Calculated properties

compound; symmetry; theory; calculated bandgap [eV]
AlBi2Ga; P-4m2; PBEsol; 0.0